First-principles data

## SrAg2O2 in I4_1/amd
SevenNet-l3i5 (machine-learned potential) results
mean atomic volume: 17.6 A^3/atom

## Ba2GaNbO6 in Fm-3m, under biaxial strain of +3% in the (111) plane
optB88-vdW results
mean atomic volume: 14.2 A^3/atom

## Y2IrAuC in P4/mmm
r²SCAN+SOC results
mean atomic volume: 19.2 A^3/atom

## Li2H6PtO6 in P-3, under biaxial strain of -2.25% in the (0001) plane
BEEF-vdW results
mean atomic volume: 7.9 A^3/atom